Calculations on randomly placed F atoms on Rh sites in RhAl (Pm-3m) (2.8 per 100 lattice sites, or 6% of the Rh sites) with r2SCAN on PBEsol geometries (remark: many defects may have changed form on relaxing) yield a rough share of the projected density of states at the Fermi level (on Rh) of 93 %, a rough share of the projected density of states at the Fermi level (on Al) of 6 % and a rough share of the projected density of states at the Fermi level (on F) of 1 %.
Calculations on randomly placed B atoms on Si sites in CoSi2 (Fm-3m) (12.1 per 100 lattice sites, or 18% of the Si sites) with r2SCAN on PBEsol geometries (remark: many defects may have changed form on relaxing) yield a rough share of the projected density of states at the Fermi level (on Co) of 80 %, a rough share of the projected density of states at the Fermi level (on Si) of 16 % and a rough share of the projected density of states at the Fermi level (on B) of 4 %.
Calculations on Rh₆₅B₃₅ as a non-crystalline solid (liquid-quenched) with r2SCAN on PBEsol geometries (remark: not fully relaxed; a learned potential made the glass) yield a rough share of the projected density of states at the Fermi level (on Rh) of 98 % and a rough share of the projected density of states at the Fermi level (on B) of 2 %.
Calculations on randomly placed Al vacancies in Ru2Al3 (I4/mmm) (3.0 per 100 lattice sites, or 5% of the Al sites) with r2SCAN on PBEsol geometries yield a rough share of the projected density of states at the Fermi level (on Al) of 5 % and a rough share of the projected density of states at the Fermi level (on Ru) of 95 %.
With r2SCAN on PBEsol geometries, we obtain for randomly placed Al vacancies in Al3Zr (I4/mmm) (D023 structure, 2.9 per 100 lattice sites, or 4% of the Al sites) a rough share of the projected density of states at the Fermi level (on Zr) of 77 % and a rough share of the projected density of states at the Fermi level (on Al) of 23 %.
Calculations on amorphous Al3Lu (melt-quenched) with r2SCAN on PBEsol geometries (remark: a learned potential made the glass) yield a rough share of the projected density of states at the Fermi level (on Al) of 32 % and a rough share of the projected density of states at the Fermi level (on Lu) of 68 %.
Calculations on randomly distributed substitutional O on N sites in NTa (P6̄m2) (concentration 24% on the nitrogen sublattice, 11.8 per 100 sites overall) with r2SCAN on PBEsol geometries yield a rough share of the projected density of states at the Fermi level (on Ta) of 90 %, a rough share of the projected density of states at the Fermi level (on N) of 6 % and a rough share of the projected density of states at the Fermi level (on O) of 5 %.
With r2SCAN on PBEsol geometries, we obtain for Ta₆₀Si₁₅N₂₅ as a non-crystalline solid (liquid-quenched) (remark: a learned potential made the glass) a rough share of the projected density of states at the Fermi level (on Ta) of 92 %, a rough share of the projected density of states at the Fermi level (on Si) of 3 % and a rough share of the projected density of states at the Fermi level (on N) of 5 %.